With DFT-PBEsol, we obtain for In3Sc4N7 [#166] (R-3m-ordered, unlike-pair fraction 43%) a calculated smallest direct gap of 1.913 eV.
Calculations on SnGe2Se3 [#12] (6 GPa) with DFT-PBE yield a volume of 22 Å³/atom.
Calculations on ZnHgMg2O4 [#99] with DFT-r2SCAN yield a volume of 11 Å³/atom.
Calculations on cobalt ferrite [#227] ((001)-plane biaxial strain: -2%) with PBE+U yield a largest spin moment on one atom of 4.331 μB.
Calculations on Ti3C2Sn MAX phase [#194] with DFT-r2SCAN yield a formation energy of -0.9 eV/atom.
Calculations on Sn3Cu2Ni6Pd [#164] (4.5 GPa) with DFT-r2SCAN yield a density of states within about 0.4 eV of the Fermi level of 0.524 states/eV per atom.
With DFT-PBE, we obtain for NiCoSi4 [#166] ((11-20)-plane biaxial strain: -1.6%) a lattice constant c of 36.80 Å, a density of 4.994 g/cm³, a mean distance to the nearest neighbour of 2.276 Å, a shortest distance from Si to its first shell of neighbours of 2.241 Å, a longest distance from Si to its first shell of neighbours of 2.688 Å and a strain normal to the (11-20) plane of 1.196 %.
With DFT (LDA), we obtain for VTaO4 [#65] a density of states at the Fermi level of 0.578 states/eV per atom, a spin polarisation near the Fermi level of 88.46 % and a largest spin moment on one atom of 1.397 μB.
With DFT-PBE, we obtain for VTaSe5 [#31] a density of 4.260 g/cm³, a mean distance to the nearest neighbour of 2.331 Å, a lattice constant a of 4.657 Å, a lattice constant b of 6.973 Å, a lattice constant c of 15.04 Å and a mean distance from the Se site to its first shell of neighbours of 2.473 Å.
With PBE+D3, we obtain for ZnCa5O6 [#187] ((0001)-plane biaxial strain: +3%) an electron effective mass of 0.46 m_e.
With DFT-PBE, we obtain for GeSiN2O [#8] (ε_biax = -3.6% in the (001) plane, all other strains zero) a calculated band gap of 4.3 eV.
With HSE06@PBE, we obtain for an isolated sheet of Sb2Se2Te (biaxial strain ε∥ = -1.5%) a calculated band gap of 1.4 eV.